First-principles data

ZrAgGe in P4/nmm, No. 129 was studied in r²SCAN, where its V/N equals 18.4 Å³ per atom. Ru2Co3Ag3 in Pmm2, No. 25 was studied in SevenNet-l3i5 (machine-learned potential), where its V/N equals 14.3 Å³ per atom. Within PBEsol, CuGe2 in C2/m is found to have an E_f of 0.12 eV/atom. Within r²SCAN, FeNi9Cu2 in P4/mmm, No. 123 (-2.4% uniaxial deformation along [001]) is found to have a DOS within ~0.4 eV of E_F of 0.886 states/eV per atom, a spin polarization around the Fermi energy of -64.40 %, a largest local spin magnetic moment μ_spin of 3.106 Bohr magnetons, an elastic strain energy of 2.507 meV atom⁻¹ and a longitudinal stress in uniaxial tension (+) or compression (−) of -3.037 GPa. NbP2 in C2/m, No. 12 ((010) in-plane biaxial strain of -3%, no out-of-plane cell relaxation) was studied in r²SCAN, where its mean distance to the closest neighbouring atom equals 2.396 angstrom, its shortest Nb–neighbor distance in the first coordination shell equals 2.516 angstrom and its maximum distance from Nb to its first-shell neighbors equals 3.294 angstrom. Within r²SCAN, Sn2Ge3Se2Te3 in C2/m, No. 12 is found to have a V/N of 27.4 Å³ per atom. In2Al3N3P2 in R3m (-1.5% uniaxial strain along [0001]) was studied in PBEsol, where its V/N equals 15.7 Å³ per atom. Within PET-OMat-S (machine-learned potential), Ag3Pd3InSb in Imm2, No. 44 (-1.2% (010) biaxial strain) is found to have an elastic strain energy of 2.659 meV atom⁻¹ and an average in-plane stress (tensile positive) of -2.017 GPa. Within PET-MAD-S 1.6 (machine-learned potential), Ti2Se in P6_3/mmc, No. 194 is found to have an E_f of -0.86 eV/atom. Within PBEsol+DMFT, RuCo2AgCu4 in R-3m, No. 166 is found to have a largest persistent d-electron local moment in the paramagnet of 1.380 Bohr magnetons, an instantaneous d-shell moment (maximum over sites) of 1.768 Bohr magnetons and a mass enhancement factor of 3.710. Within HSE06, Al7NP6 in I-4m2 is found to have a calculated band gap of 2.21 eV. Nb2MoAl12 in Cm was studied in LDA, where its calculated band gap equals 0.00 eV. Within r²SCAN, Cs2MgPbP2 in P-4m2, No. 115 is found to have a calculated band gap of 0.00 eV. Within r²SCAN, MoRuIrO6 in P3m1, No. 156 is found to have an E_f of -1.18 eV/atom. Within PBEsol, Ti2MoSe2Te4 in P3m1, No. 156 is found to have a DOS within ~0.2 eV of E_F of 0.554 states/eV per atom. MgGeN2 in R-3m, No. 166 (+0.5% uniaxial deformation along [1-100]) was studied in r²SCAN, where its V/N equals 9.4 Å³ per atom. Within HSEsol, Fe6Co in R-3m, No. 166 (pressurized to 3 GPa) is found to have a DOS within ~0.2 eV of E_F of 0.434 states/eV per atom, a spin polarization around the Fermi energy of -56.82 % and a largest local spin magnetic moment μ_spin of 2.985 Bohr magnetons. Within PET-OMat-S (machine-learned potential), Fe2Ru9Ag in P4/mmm, No. 123 is found to have a V/N of 13.6 Å³ per atom. WMo2O8 in P-3m1, No. 164 (+1% (001) biaxial strain) was studied in rev-vdW-DF2, where its V/N equals 15.6 Å³ per atom. C8H7AsO2 in P21 was studied in rVV10, where its Hill shear modulus equals 1.80 GPa, its E_VRH equals 5.11 GPa and its ν (Hill average) equals 0.419. Within mBEEF, Hf2O in P-3m1 is found to have a V/N of 14.9 Å³ per atom. Within rev-vdW-DF2, Sn2PtTe6 in P-3m1, No. 164 (-3.6% (10-10) biaxial strain) is found to have a DOS within ~0.2 eV of E_F of 0.509 states/eV per atom and an average in-plane stress (tensile positive) of -2.543 GPa. ScHSSe in Cmc2_1, No. 36 (+3% (010) biaxial strain) was studied in r2SCAN+D3(BJ), where its calculated min. direct gap equals 1.764 eV. Experiment gives AgCl (Fm-3m) a bulk modulus of 44.03 GPa (rock salt, single crystal, 300 K, adiabatic, ultrasonic pulse). Within SevenNet-0 (machine-learned potential), rock-salt AgCl is found to have a bulk modulus B of 40 GPa. Within vdW-DF-C09, NbAu6Zn in P4/mmm, No. 123 is found to have a DOS within ~0.2 eV of E_F of 0.466 states/eV per atom. Ge6HfSe8 in R-3 was studied in rev-vdW-DF2, where its V/N equals 25.9 Å³ per atom. Within PBEsol, RuAg2O2F4 in C2/m, No. 12 (remark: doubtful) is found to have a reflectance at 589 nm of 42.59 %, a n(589 nm) of 1.742 and an optical constant k at λ = 589 nm of 2.149. Within BEEF-vdW, Pb4Hf3RuO12 in P4/mmm, No. 123 is found to have a DOS within ~0.4 eV of E_F of 0.233 states/eV per atom. Sr2SeI2 in R-3m, No. 166 was studied in BEEF-vdW (remark: without LO-TO splitting), where its highest phonon wavenumber at q = 0 (without LO–TO splitting) equals 156 cm^-1. Ti3VB4 in Cm, No. 8 was studied in PBEsol, where its V/N equals 10.0 Å³ per atom. Within HSE06, a two-dimensional crystal of InSiTe3 (-1.5% in-plane biaxial strain) (remark: doubtful) is found to have a harmonic mean of the directional hole effective masses of 0.311 m₀. AgAuS2 in C2/m, No. 12 was studied in LDA, where its DOS within ~0.2 eV of E_F equals 0.128 states/eV per atom.